First-principles data

| compound | symmetry | case | method | remark | result |
|---|---|---|---|---|---|
| cation-ordered rock-salt Li<sub>3</sub>NbO<sub>4</sub> | - | Sc incorporated on the Nb sublattice, sublattice concentration 1/4 | LAK | - | net spin moment of the cell 2 μB; largest spin moment on one atom 0.507 μB |
| LiMgInO<sub>3</sub> | Imm2 | N incorporated on the O sublattice (site 3 of 3), sublattice concentration 1/15 | DFT-PBEsol | - | net spin moment of the cell 0.998 μB; largest spin moment on one atom 0.506 μB |
| MoFePt<sub>14</sub> | P4/mmm | neutral antisite Mo on the Pt sublattice (site 3 of 5), supercell of 32 atoms | r2SCAN+rVV10 | doubtful | net spin moment of the cell 10.39 μB |
| Ag<sub>2</sub>CuVTe<sub>4</sub> | P-42m | Cd incorporated on the Cu sublattice, sublattice concentration 1/4 | rMS-RPBEl | - | net spin moment of the cell 1 μB; largest spin moment on one atom 0.985 μB |